First-principles data

Calculations on H$_2$Si$_2$O$_3$ (P321) with DFT-r2SCAN yield a compression modulus of 9 GPa.

Calculations on SrAg$_2$As$_2$O$_7$ (C2) with DFT-r2SCAN yield a compression modulus of 59 GPa.

Calculations on Cu2ZnO3 (I-4m2) with r2SCAN+U yield a compression modulus of 157 GPa.

Calculations on Mn$_2$Ag (I4/mmm) with DFT-r2SCAN yield a compression modulus of 94 GPa.

Calculations on ScNbFe3Al (R3m) with DFT-r2SCAN yield a compression modulus of 132 GPa.

Calculations on Mo$_2$O$_3$ (Pbcn) with r2SCAN+U yield a compression modulus of 210 GPa.

Calculations on VPS$_3$ (R$\bar{3}$) with r2SCAN+rVV10 yield a compression modulus of 36 GPa.

Calculations on MoCrP2 (P-6m2) with DFT-r2SCAN yield a compression modulus of 94 GPa.